compound  system  method  remark  result
α-cristobalite SiO2(101) slab bearing 4.9 single silanols (≡Si-OH) per square nanometer of surface  band of the O-H stretch of hydrogen-bonded OH bonded to Hf and Si (one mode per cell) at the reacting site before the step O-HfBr3* + H2O → O-HfBr2(OH)* + HBr (earlier: HfBr4 binds at O-H and loses Br as HBr), 1.6 nm² supercell  rev-vdW-DF2  -  mean length of the stretching bonds 0.991 Å
hydroxylated (-111)-oriented monoclinic HfO2 surface with 2.3 × 10¹⁴ terminal and 2.3 × 10¹⁴ bridging OH per cm²  band of the antisymmetric C-H stretch of CH3 bonded to Al and Hf (one mode per cell) at the reacting site after the step O-H* + AlMe3 → O-AlMe2* + CH4, 1.3 nm² supercell  r2SCAN+rVV10  the product may have lower forms  mean length of the stretching bonds 1.094 Å; Cartesian force constant between the bond's two atoms (along the bond) 30.4 eV/Å²
a-InGaZnO4 terminated by OH at an areal density of 6.9 nm⁻²  band of the Si-N stretch of NH bonded to C and Si (mixed with the rock of SiH2 bonded to N and O; one mode per cell) at the reacting site before the step O-H* + O-SiH2(NHtBu)* → (O)2SiH2* + tBuNH2 (earlier: SiH2(NHtBu)2 binds at O-H and loses NHtBu as tBuNH2), 1.2 nm² supercell  rev-vdW-DF2  one small patch, and a learned potential made the glass  mean length of the stretching bonds 1.758 Å
bare buckled-dimer Si(100)-p(2×2) surface  band of the Si-Si stretch of Si bonded to three C and Si (mixed with the motion of the slab's own bonds; one mode per cell) at the reacting site after the step SiMe3(NMe2) → SiMe3* + NMe2*, 1.2 nm² supercell  rev-vdW-DF2  the product may have lower forms  mean length of the stretching bonds 2.365 Å
β-Si3N4(0001) surface terminated with 6.0 NH2 and 6.0 NH per nm²  band of the Si-N stretch of NH2 bonded to Si (3 modes per cell) at the reacting site before the step N-H* + Hf(OMe)4 → N-Hf(OMe)3* + MeOH, 1.5 nm² supercell  PBEsol  -  mean length of the stretching bonds 1.732 Å